| Compound | Space group | Case | Functional | Remark | Result |
|---|---|---|---|---|---|
| CuCaP | P6$_3$/mmc | neutral calcium vacancy defect (VCa), 24-atom host supercell | LDA | - | density of states within about 0.4 eV of the Fermi level 0.217 states/eV per atom |
| Nb3S4 | P63/m | - | r²SCAN | - | density of states within about 0.4 eV of the Fermi level 0.423 states/eV per atom |
| SnTaSe$_4$ | P2/m | neutral selenium vacancy defect (VSe) (next to 1 Sn and 2 Ta), 24-atom host supercell | LDA | - | density of states within about 0.4 eV of the Fermi level 0.360 states/eV per atom |
| ZnCoFe$_2$ | P4/mmm | - | GGA-PBEsol | - | density of states within about 0.4 eV of the Fermi level 0.739 states/eV per atom; spin polarisation near the Fermi level -41.21 %; largest spin moment on one atom 2.509 μB |
| L12 FePt$_3$ | Pm$\bar{3}$m | neutral platinum vacancy defect (VPt), 32-atom host supercell | BLYP | - | density of states within about 0.4 eV of the Fermi level 1.045 states/eV per atom; spin polarisation near the Fermi level -34.41 %; net spin moment of the cell 32.06 μB; largest spin moment on one atom 3.120 μB |
| In$_2$Cu$_3$Ag$_3$ | Pmm2 | - | LDA | - | density of states within about 0.4 eV of the Fermi level 0.304 states/eV per atom |
| AuInTe2 | P3m1 | Zr substituting for In, 1 in 9 | GGA-PBEsol | - | density of states within about 0.4 eV of the Fermi level 0.288 states/eV per atom |
| PbTa$_3$ | Pm$\bar{3}$n | hafnium-for-tantalum substitution (HfTa), 1/24 substitution | LDA | doubtful | density of states within about 0.4 eV of the Fermi level 0.931 states/eV per atom |
| Ru3Ir5 | Amm2 | neutral Ru vacancy (site 1 of 3), 32-atom cell | optB88-vdW | - | density of states within about 0.4 eV of the Fermi level 0.991 states/eV per atom |
| Al$_2$NiRu | P4/mmm | neutral ruthenium vacancy defect (VRu), 32-atom host supercell | GGA-PBEsol | - | density of states within about 0.4 eV of the Fermi level 0.418 states/eV per atom |
| MnFe | Pm$\bar{3}$m | - | GGA-PBEsol | - | density of states within about 0.4 eV of the Fermi level 1.292 states/eV per atom; spin polarisation near the Fermi level 51.92 %; largest spin moment on one atom 1.815 μB |
| AlNb$_2$C MAX phase | P6$_3$/mmc | neutral carbon vacancy defect (VC), 32-atom host supercell | GGA-PBE | - | density of states within about 0.4 eV of the Fermi level 0.438 states/eV per atom |
| Al$_2$CuIr | P4/mmm | zinc-for-aluminum substitution (ZnAl), doped with 25% zinc | GGA-PBE | - | density of states within about 0.4 eV of the Fermi level 0.293 states/eV per atom |
| Co$_4$SrBa$_3$O$_{12}$ | Pm | - | LDA | - | density of states within about 0.4 eV of the Fermi level 0.478 states/eV per atom; spin polarisation near the Fermi level -64.27 %; largest spin moment on one atom 0.792 μB |
| GeSi$_3$C$_3$Sn | P3m1 | phosphorus-for-silicon substitution (PSi) (next to 1 C), 1/12 substitution | GGA-PBE | - | density of states within about 0.4 eV of the Fermi level 0.181 states/eV per atom |
| bcc elemental tin | - | - | LDA | doubtful | density of states within about 0.4 eV of the Fermi level 0.555 states/eV per atom |
| TlIn$_3$SbBi$_3$ | Amm2 | zinc-for-indium substitution (ZnIn) (4-fold site), doped with 16.7% zinc | GGA-PBEsol | - | density of states within about 0.4 eV of the Fermi level 0.438 states/eV per atom |
| ordered Ta$_{0.5}$Nb$_{0.5}$N | P$\bar{6}$ | - | GGA-PBEsol | - | density of states within about 0.4 eV of the Fermi level 0.123 states/eV per atom |
| rutile-type ruthenia | - | fluorine-for-oxygen substitution (FO), 1/16 substitution | r²SCAN | doubtful: the average over energy may be far from the value at the Fermi level itself, and can even change the other way | density of states within about 0.4 eV of the Fermi level 0.551 states/eV per atom |
| ordered WSe$_{0.5}$Te$_{1.5}$ | Pm | bismuth-for-tellurium substitution (BiTe) (site 1 of 6), 1/12 substitution | PBE+D3(BJ) | - | density of states within about 0.4 eV of the Fermi level 0.330 states/eV per atom |
| ReMoS$_4$ | Pmma | - | vdW-DF2 | - | density of states within about 0.4 eV of the Fermi level 0.512 states/eV per atom |
| Cu$_3$Se$_2$ | Cm | neutral oxygen in an interstitial position (O$_{\mathrm{i}}$), 30-atom host supercell | GGA-PBE | - | density of states within about 0.4 eV of the Fermi level 0.547 states/eV per atom |
| NbSi$_5$C$_6$ | P3m1 | boron-for-carbon substitution (BC) (site 4 of 6), 1/24 substitution | GGA-PBEsol | - | density of states within about 0.4 eV of the Fermi level 0.227 states/eV per atom |
| cubic Laves phase Ir$_2$Y | - | neutral yttrium vacancy defect (VY), 24-atom host supercell | LDA | - | density of states within about 0.4 eV of the Fermi level 0.795 states/eV per atom |